DFT results

| crystal | case | theory | remark | core-level Cl 2p3/2 binding energy (from the Fermi level, calibrated to one measured line) [eV] |
|---|---|---|---|---|
| clean RuAl(110) surface | Cl atom (in Cl3OW; bonded to W) of reacted WOCl4 (split into Cl3OW (on Al and Ru) and Cl (on Al and Ru)), surface concentration Γ = 1.00 nm⁻² | RPBE ΔSCF on r²SCAN+rVV10 geometries | its lab check passed, but had no case like this; other products may be lower | 198.62 |